Computed values

DFT (PBEsol) run on M'-LuTaO4 (P2/c) finished: mean distance from Lu to its 8 nearest neighbours = 2.325 Å